Calculated properties

With r2SCAN, we obtain for P on Si's site next to interstitial H in α-quartz SiO2 (space group P3221) (net spin 1 μB at charge -1 and 0 μB at charge -2, in a metastable form at charge -2) (remark: one charge is never the lowest (negative U); the pair isn't bound at some charges; one vibration describes it poorly; from an extrapolated curve; such values missed their lab check) a Huang–Rhys factor in charge state -2, starting from the geometry of charge state -1 of 76.
Calculations on rutile-type TiO2 with 1 In on the Ti sublattice and 1 F on the O sublattice per 16-formula-unit cell (lowest-energy arrangement identified, zero stress, space group Cm (No. 8)) with HSE06 on r2SCAN+rVV10 geometries (remark: not checked against measurements) yield a calculated band gap Eg of 3.5 eV.
With r2SCAN, we obtain for vanadium (V, which isn't a vacancy) on Y's site in cubic Y2O3 (space group Ia-3) (on the Y site with 6 O neighbours at a mean 2.28 Å, net spin 1 μB at charge +3 and 0 μB at charge +2) (remark: one charge would lose its carrier to a band; the host also self-traps holes; from an extrapolated curve; such barriers missed their lab check, and real ones can be far lower) a classical h⁺ capture barrier (CCD curve crossing, q_initial = +2) of 0.49 eV and a Marcus activation energy for hole capture by the defect in charge state +2 of 0.50 eV.
With r2SCAN, we obtain for beryllium oxide (space group P63mc, No. 186) (hexagonal wurtzite, shear plane (0001), shear direction [2-1-10], cell otherwise free to deform) a τ_true(γ = 21%) of 24.3 GPa, a τ_true(γ = 24.5%) of 26.2 GPa, a τ_true(γ = 28%) of 27.4 GPa, a τ_true(γ = 31.5%) of 27.8 GPa, a τ_true(γ = 35%) of 27.6 GPa and a τ_true(γ = 38.5%) of 26.8 GPa.
Calculations on the gas-phase reaction B(CH3)3 + CH3SH → B(CH3)2(SCH3) + CH4 with transition-state theory with Eckart tunneling on ωB97M-V//ωB97X-D3(BJ) (remark: this method missed its lab check on rates) yield a log10(k∞/cm³ molecule⁻¹ s⁻¹) at 100 °C of -27.9, a log10(k∞/cm³ molecule⁻¹ s⁻¹) at 200 °C of -25.1, a log10(k∞/cm³ molecule⁻¹ s⁻¹) at 300 °C of -23.3 and a log10(k∞/cm³ molecule⁻¹ s⁻¹) at 400 °C of -21.9.
With r2SCAN molecular dynamics, we obtain for the recoil ejection of OH from the surface of initially bare amorphous HfO2, then with 2.5 HF per nm² added (one run with OH recoiling as a unit at an initial 8.592 eV along the outward normal, bound to the surface by 3 O–Hf bonds, its O starting 1.76 Å below the uppermost atom, 1.19 nm² supercell at 0 K) (remark: a learned potential made the glass) an E_kin,⊥(OH) at t = 62.18 fs of 1.22 eV and an E_kin,⊥(OH) at t = 76.51 fs of 1.04 eV.
With LAK on r2SCAN geometries, we obtain for CdTe:P (F-43m, N_P = 2.3×10²⁰ cm⁻³, 1.56% of Te sites) (without spin-orbit coupling, r2SCAN+rVV10 cell size and shape kept as before doping, periodically spaced neutral dopants) (remark: not checked against measurements) a doped-to-undoped band velocity ratio at the Fermi surface, corrected for supercell band folding of 0.96, an unfolded spectral weight at the Fermi wave vector kF of 94 %, a site-projected band weight on P (Fermi surface) of 3.4 % and a site-projected band weight at the Fermi surface (replaced atom, before doping) of 1.3 %.
With r2SCAN, we obtain for cubic ZnS (F-43m) with I on 3.12% of the S sites (8.0×10²⁰ cm⁻³) (periodic array of neutral dopants, at the undoped r2SCAN lattice) (remark: not checked against measurements; rough, as the carriers share unlike valleys) an average relative change in lattice parameter for an unconstrained cell of 0.708 %, a doping-induced linear strain coefficient β (ε = βN) of 8.87 Å³ and a calculated ΔEg from dopant-induced strain only of -0.098 eV.
Calculations on S on O's site in HfZrO4 (space group Pc) (on the O site with 2 Hf + 1 Zr neighbours at a mean 2.11 Å, net spin 1 μB at charge +3 and 0 μB at charge +2, in a metastable form at charge +3) with HISS (remark: one charge is never the lowest (negative U); the host itself traps this carrier about as well; this method missed its lab check) yield a trap level Et − Ev (2+/3+) of 0.89 eV and a trap depth Ec − Et (2+/3+) of 5.60 eV.
Calculations on an O atom (bonded to 3 Ga; 2.70 Å from the defect) at an O vacancy holding one H (charge -1; as H on metal; the missing O was bonded to 1 In and 2 Ga; nearest metals Ga at 1.4 Å, Ga at 1.6 Å, In at 2.4 Å, Ga at 2.8 Å and Ga at 3.4 Å) in indium gallium oxide (amorphous, 1 In per 5 Ga) with r2SCAN (remark: such values missed their lab check; a learned potential made the glass; metals trap two of the electrons, and in HSE06 such forms are almost never as stable as charge +1) yield a ¹⁷O QCC (C_Q) of 5.86 MHz and an EFG asymmetry parameter η of 0.20.
Calculations on an O atom (neighbours Zn at 1.90 Å (which has 4 O), Zn at 1.94 Å (4 O), Zn at 1.98 Å (4 O), Zn at 2.25 Å (5 O); 2.56 Å from the defect) at interstitial H (charge -1; as H on metal; nearest metals In at 1.8 Å, Zn at 2.5 Å, Zn at 2.6 Å, Zn at 2.7 Å and Zn at 3.2 Å) in indium zinc oxide (amorphous, 1 In per 3 Zn) with LAK on r2SCAN geometries (remark: such values missed their lab check; a learned potential made the glass; usually not the lowest form at this charge) yield a ¹⁷O QCC (C_Q) of 2.49 MHz and an EFG asymmetry parameter η of 0.77.
Calculations on Hf–O bond cleavage in Hf(OH)3-OHf(OH)3 (a cluster model of HfO2) by HF2⁻ in aqueous solution (4 additional explicit waters, etchant concentration 1 mol/L, via initial coordination of the entering group to the metal) with ωB97M-V/SMD//B3LYP-D4 (remark: this method missed its lab check; the change with temperature is unreliable; the metal has fewer neighbors than in many solids, so may react far more easily than its film; the metal may hold too few waters; ωB97M-V's barriers on metals are below measured ones; forms with a further bridge, which can be much lower, were left out) yield a Gibbs energy of activation at 80 °C taken as the largest increase from the reactants or any preceding minimum of 56.9 kJ/mol and a log10 of the per-bond transition state theory rate in s⁻¹ at 80 °C in 1 M etchant of 4.5.
Calculations on Tb-doped m-HfO2 (P21/c), 12.5 cat% Tb, with 3.12% compensating O vacancies (zero pressure, one Hf28Tb4O62 SQS) with HSE06 on r2SCAN+rVV10 geometries (remark: not checked against measurements; 4f levels left out) yield a calculated band gap Eg (counting any defect levels) of 5.3 eV.
With r2SCAN+rVV10//rev-vdW-DF2, we obtain for solid Zr(C15H28N3)2(NMe2)2 (C15H28N3 has SMILES CN(C)C(=NC1CCCCC1)[N-]C1CCCCC1) (molecular crystal, SG P21/c, 4 f.u./primitive cell) (remark: the same calculation in rev-vdW-DF2 missed its lab check on differences between like compounds) a ΔE_sub (static, no vibrations) of 199.4 kJ/mol and a latent heat of sublimation at 298 K, estimated by subtracting 2RT from the static energy of 194.4 kJ/mol.
Calculations on Y–O bond cleavage in YCl2(H2O)-OY(OH)2(H2O) (a cluster model of Y2O3) by HF2⁻ in aqueous solution (3 additional explicit waters, etchant concentration 1 mol L⁻¹, via initial coordination of the entering ligand to the metal, not the lowest route located) with r2SCAN-D4/SMD//B3LYP-D4 (remark: this method missed its lab check; the metal has fewer neighbors than in many solids, so may react far more easily than its film; the metal may hold too few waters; ωB97M-V's barriers on metals are below measured ones; forms with a further bridge, which can be much lower, were left out) yield a Gibbs energy of activation at 25 °C taken as the largest increase from the reactants or any preceding minimum of 51.3 kJ/mol.
Calculations on lithium incorporated on the gallium sublattice (Li_Ga) in beta-gallium oxide (q = -2, 6-coordinate Ga site, point group Cs) with r2SCAN yield a ⟨d(Li–O)⟩ over 3 O neighbors of the defect Li of 2.007 Å and a total spin moment m_spin of 0 Bohr magnetons.
Calculations on one impact of a neutral 25 eV Ar atom on bare (100)-oriented MgO surface (incident normally, aim point 0.1 Å from the uppermost atom, O, path passing top-level O at 0.09 Å and Mg 2.1 Å below the top at 0.10 Å, slab at 0 K, at the instant the projectile feels the largest force) with RPBE on r2SCAN geometries (remark: not checked against measurements; one trajectory, not a mean) yield a potential energy with respect to the substrate at rest and the projectile at infinite separation of 9.63 eV.
Calculations on a Ga atom (bonded to 4 O; 3.19 Å from the defect) at an O vacancy holding one H (charge -1; as H on metal; the missing O was bonded to 1 In, 1 Ga and 1 Zn; nearest metals Ga at 1.6 Å, In at 1.9 Å, Zn at 1.9 Å, Ga at 3.2 Å and In at 3.5 Å) in a-InGaZnO4 cooled at a rate of 3 × 10¹² K/s with HSE06 on r2SCAN geometries (remark: such values missed their lab check; a learned potential made the glass; metals trap two of the electrons, and in HSE06 such forms are almost never as stable as charge +1; includes a lasting rearrangement of the glass) yield a ⁷¹Ga quadrupolar coupling constant C_Q of 16.6 MHz.
With HSE06-D3(BJ)//r2SCAN+rVV10 with a CCSD(T) cluster correction, we obtain for the reaction Si-H* + AlMe3 → Si-AlMe2* + CH4 (ligand exchange on a hydrogen-ended surface) on Si(110) with each surface Si atom capped by one hydrogen atom (lateral cell size 1.25 nm²) (remark: not checked against measurements) a binding energy of the reactant to the surface (negative if bound) of -0.49 eV, a ΔE_rxn (separated reactants → separated products) of -0.68 eV, a reaction energy ΔE from non-interacting reactants to adsorbed products, desorption not included of -0.84 eV and a ΔE_des (gaseous product) of 0.16 eV.
With r2SCAN, we obtain for a nitrogen–copper defect pair (N_As–Cu_Ga) in cubic gallium arsenide (charge -2, atom: Ga with 1 N at 1.99 Å and 3 As at 2.52 Å, 2.0 Å from the defect) a ground-state Bader charge of Ga of 0.91 e and a shift in the QTAIM atomic charge of Ga from its value in the defect-free crystal of 0.24 e.
Calculations on the SnS-type SiS monolayer (in a form that is relaxed from a start with the two planes slid opposite ways, and the metals close together between the chalcogens, on the polar form's lattice) with r2SCAN (remark: not checked against measurements; the gap closes away from the polar form, so it's sensitive to the k-mesh; the gap closes, so it's sensitive to the k-mesh) yield an E − E_polar of -364.78 meV per 4-atom cell.
With r2SCAN+rVV10, we obtain for the band of the antisymmetric Si-N stretch of NH2 bonded to two Si (mixed with the bend of NH bonded to two Si; 2 modes per cell) at the reacting site after the step N-MoF5* + N2H4 → N-MoF4(NHNH2)* + HF (earlier: MoF6 binds at N-H and loses F as HF; one surface proton had also moved) on β-Si3N4(0001) surface terminated with 6.0 NH2 and 6.0 NH per nm² (A_cell = 1.5 nm²) (remark: such values missed their lab check in r2SCAN+rVV10; the product may have lower forms; less sure, as it couples to atoms that were held) a harmonic wavenumber of the lowest mode in the band of 724 1/cm and a harmonic wavenumber of the highest mode in the band of 737 1/cm.
Calculations on vacancy-assisted tin migration in hafnium diboride (space group P6/mmm, No. 191) (on the Hf sublattice, in a pair with one Hf vacancy) with optB86b-vdW on r2SCAN geometries (remark: the same calculation in r2SCAN missed its lab check; may not be converged with the cell's size; an upper bound) yield a diffusion activation energy at constant vacancy concentration of 5.00 eV.
Calculations on an H atom (neighbours Ga at 1.55 Å (which has 3 O), In at 2.28 Å (5 O); nearest O at 2.30 and 2.33 Å) at interstitial H (charge -1; as H on metal; nearest metals Ga at 1.6 Å, In at 2.3 Å, In at 3.0 Å, Ga at 3.4 Å and In at 3.5 Å) in indium gallium oxide (amorphous, 3 In per 1 Ga) with LAK on r2SCAN geometries (remark: such values missed their lab check, which had only other elements; a learned potential made the glass; usually not the lowest form at this charge; includes a lasting rearrangement of the glass) yield a ²H quadrupole coupling constant C_Q of 0.073 MHz and an EFG asymmetry parameter η of 0.27.